Simulation summary

Task: estimate the DFT (LDA) result for AlSiP3 (0 0 1) in Pnma, No. 62 (9.1 Å slab).
Answer: calculated minimum direct band gap 0.500 eV

Q: What does r²SCAN+D3(BJ)-ATM give for a two-dimensional crystal of W2Mo3S2Se8 in Cm, No. 8 (1L nanosheet)?
A: The calculated minimum direct band gap is 1.616 eV.

Q: What does DFT-HSE06 give for the (11-20) surface of CaAg2Se2 in P-3m1 (8.6 Å film)?
A: The calculated minimum direct band gap is 1.751 eV.

Task: estimate the HSE06+D3(BJ) result for a sheet of Ca2HgBr6 in C2/m (2 layers).
Answer: calculated minimum direct band gap 3.287 eV and m_h* (harmonic average over directions) 0.883 m0

Q: What does optB86b-vdW give for KIrS2 (11-20) in R3m, No. 160 (16.6 Å slab)?
A: The calculated minimum direct band gap is 0.471 eV.

Q: What does DFT-HSE06 give for Cd2Hg3Te5 in Imm2, No. 44?
A: The calculated minimum direct band gap is 0.506 eV.

Q: What does DFT-HSE06 give for LiBiF4 (0 0 1) in I4_1/a, No. 88 (11.2 Å slab)?
A: The calculated minimum direct band gap is 5.956 eV.

Task: estimate the DFT-PBEsol result for In2Ga3As2Sb3 (1 0 0) in Imm2, No. 44 (8.6 Å slab).
Answer: calculated minimum direct band gap 0.391 eV

Task: estimate the HISS+SOC result for Cs3H2F (0 0 1) in Immm, No. 71 (19.6 Å slab).
Answer: calculated minimum direct band gap 3.805 eV

Q: What does DFT-HSE06 give for MgCd3Se3Te (11-20) in P3m1, No. 156 (10.9 Å slab)?
A: The calculated minimum direct band gap is 2.159 eV.

Task: estimate the DFT-PBEsol result for SrScAgSeTe2 in Cmcm, No. 63.
Answer: calculated minimum direct band gap 0.601 eV

Task: estimate the DFT-HSE06 result for CaAg2S2 (11-20) in P-3m1, No. 164 (8.3 Å slab).
Answer: calculated minimum direct band gap 1.933 eV

Q: What does DFT-PBEsol give for the (001) surface of BaAg2HfSe4 in I222 (8.5 Å film)?
A: The calculated minimum direct band gap is 1.534 eV.

Q: What does DFT-HSE06 give for Al2B2P3As (11-20) in P3m1, No. 156 (3.5 Å slab)?
A: The calculated minimum direct band gap is 1.971 eV.

Q: What does r²SCAN+D3(BJ)-ATM give for Sc2InN3 (0 0 1) in Cmcm, No. 63 (6.8 Å slab)?
A: The calculated minimum direct band gap is 1.896 eV.

Q: What does DFT-r2SCAN give for Al5P2As2Sb (0 1 0) in Cm, No. 8 (4.0 Å slab)?
A: The calculated minimum direct band gap is 2.420 eV.